DFT results

CdCu2Se3SiTe (Cm)
functional: PET-OMat-S (machine-learned potential)
lowest ω_opt(Γ) (< 0 if imaginary): 40.35 cm-1

Bi3Pd2Sr2 (C2/m)
functional: PBEsol
lowest ω_opt(Γ) (< 0 if imaginary): 54.68 cm-1

Mg2NbPd3 (P4/mmm)
functional: PET-MAD-S 1.6 (machine-learned potential)
lowest ω_opt(Γ) (< 0 if imaginary): 80.18 cm-1

Hg2MgS3 (Cmc21)
functional: PBEsol
lowest ω_opt(Γ) (< 0 if imaginary): 27.02 cm-1

MoRuVW (F-43m)
functional: PBEsol
lowest ω_opt(Γ) (< 0 if imaginary): 134.7 cm-1

GaIn4P5 (I-4m2)
functional: SevenNet-0 (machine-learned potential)
lowest ω_opt(Γ) (< 0 if imaginary): 52.04 cm-1

BaF6Re (R-3m)
functional: SevenNet-0 (machine-learned potential)
lowest ω_opt(Γ) (< 0 if imaginary): -47.92 cm-1

AlGaS2Se (Cm)
functional: PET-OMat-S+D3(BJ) (machine-learned potential)
lowest ω_opt(Γ) (< 0 if imaginary): 90.59 cm-1

Y2Sb (P4/nmm)
functional: PET-MAD-S 1.6 (machine-learned potential)
lowest ω_opt(Γ) (< 0 if imaginary): 74.45 cm-1

CdS3SeZn3 (Cm)
functional: PBEsol
lowest ω_opt(Γ) (< 0 if imaginary): 50.50 cm-1

InSbTe4 (C2/m)
functional: PBEsol
lowest ω_opt(Γ) (< 0 if imaginary): 38.76 cm-1

CdKSnTe4Tl (I222)
functional: PBEsol
lowest ω_opt(Γ) (< 0 if imaginary): 24.12 cm-1